Computed values

HSE06 ΔSCF on r²SCAN+rVV10 geometries predicts that a C atom (in C7H20HfN3; bonded to 3 H and C; one of 2 alike) of the adsorbed product of the step O-Hf(NEtMe)3* + MeNH2 → O-Hf(NHMe)(NEtMe)2* + HNEtMe (earlier: Hf(NEtMe)4 binds at O-H and loses NEtMe as HNEtMe) on OH-terminated α-cristobalite SiO2(101) bearing 4.9 single Si–OH groups per square nanometer (coverage 0.61 per nm²) (remark: not checked against measurements; the product may have lower forms) has a C 1s BE shift referenced to C attached to 3 H and one C in TEMAHf vapor of -0.36 eV.

r²SCAN ΔSCF on r²SCAN+rVV10 geometries gives a C atom (in CH3N; bonded to 3 H and N) of the adsorbed product of the step NMe2* → NMe* + CH3* (earlier: NMe2 is adsorbed alone) on bare Ru(0001) surface (coverage 0.99 per nm²) (remark: not checked against measurements; the product may have lower forms) a core-level C 1s binding-energy shift (relative to C bonded to 3 H and N in gaseous HNMe2, after adding the adsorbate-free surface's work function) of -1.19 eV, an initial-state part of the C 1s shift (relative to C bonded to 3 H and N in gaseous HNMe2, after adding the adsorbate-free surface's work function) of 1.51 eV and a final-state (screening) part of the C 1s shift (relative to C bonded to 3 H and N in gaseous HNMe2, after adding the adsorbate-free surface's work function) of -2.70 eV.

PBEsol ΔSCF on r²SCAN+rVV10 geometries predicts that a C atom (in C2H6Al; bonded to 3 H and Al, and to Hf of the surface) of reacted AlMe3 (split into C2H6Al (on Hf and O) and CH3 (on Hf)) on clean m-HfO2(001) (coverage 0.95 per nm²) (remark: not checked against measurements; the surface is metastable, as it has a lower form; other products may be lower) has a C 1s core-level shift (CLS) referenced to C coordinated by 3 H and Al in the free AlMe3 molecule of -0.36 eV.

RPBE ΔSCF on r²SCAN+rVV10 geometries predicts that a C atom (bonded to 2 H and 2 C; one of 2 alike) of intact adsorbed (benzene)(1,3-cyclohexadiene)ruthenium on Mo(110), with half a layer of O in threefold hollows (2×1) (coverage 0.89 per nm²) (remark: not checked against measurements; partly dissociated, with a bond stretched by over 18%; at best metastable, as a reacted form is lower; the hole is probably overscreened in this small cell; a charge-transfer final state, so the main line may lie higher) has a core-level C 1s binding-energy shift (relative to C bonded to 2 H and 2 C in gaseous Ru(C6H6)(chd), after adding the adsorbate-free surface's work function) of 0.22 eV.

PBEsol ΔSCF on r²SCAN+rVV10 geometries predicts that a C atom (in C2H6Al; bonded to 3 H and Al; one of 2 alike) of reacted AlMe3 (split into C2H6AlCl (with Cl from the slab, with no bond to the surface) and CH3 (on Si)) on Cl-capped Si(111) with Cl bonded 1:1 to the top-layer Si atoms (coverage 0.87 per nm²) (remark: not checked against measurements; other products may be lower) has a C 1s core-level shift (CLS) referenced to C coordinated by 3 H and Al in the free AlMe3 molecule of -0.81 eV.

PBEsol ΔSCF on r²SCAN+rVV10 geometries gives a C atom (bonded to 2 H, O and C) of intact adsorbed EtOH on a-Al2O3 with F coverage of 7.2 nm⁻² (coverage 0.90 per nm²) (remark: not checked against measurements; one small patch, and a learned potential made the glass; the surface is metastable, as it has a lower form) a core-level C 1s binding-energy shift (relative to C bonded to 2 H, O and C in gaseous EtOH) of 1.11 eV.